{"compound": "In-doped SrTiO3 perovskite with 1 In on Ti sites and 1 interstitial hydrogen per 8 f.u.", "system": "zero-stress geometry in P1, lowest-energy atomic arrangement found, axes chosen so that apc ≤ bpc ≤ cpc", "method": "r2SCAN+rVV10", "remark": "this method missed its lab check; the cell is polar, so this may be a frozen ferroelectric's response; omits the quantum motion that keeps real SrTiO3 non-polar", "relative contribution of the soft mode to the lattice dielectric constant along c": 0.19}
{"compound": "Br-covered Pd(111) at a coverage of 11.4 Br atoms/nm², starting from the clean surface", "system": "reaction 1/2 Br2(g) → Br(surface), 0.79 nm² slab cell", "method": "rev-vdW-DF2//r2SCAN+rVV10", "remark": "r2SCAN+rVV10 missed its lab check; a rebuilt layer, which a real surface needn't reach; its electronic state is in doubt; r2SCAN+rVV10's magnetism here may be an artefact", "cumulative average reaction energy up to this coverage, starting from zero [eV]": -1.14, "average ΔE of reaction over the coverage range from 7.6 per nm² to the present coverage [eV]": -0.72}
{"compound": "MgZnSe2", "space_group": "P-4m2", "system": "interstitial Cr, an ordered alloy", "method": "r2SCAN+rVV10 with HSE06 band edges", "remark": "a lower state may be missing; a further charge may be stable; a charge may not be stable", "maximum stable charge state [e]": 3}
{"compound": "single Ni atom adsorbed on a free-standing β-arsenene monolayer", "method": "dielectric-dependent range-separated hybrid r2SCAN", "remark": "such values missed their lab check", "acceptor ionization energy (0/-) [eV]": 2.69, "(0/-) acceptor level below the conduction band [eV]": 0.39, "vacuum-aligned ε(0/-1) [eV]": -3.60}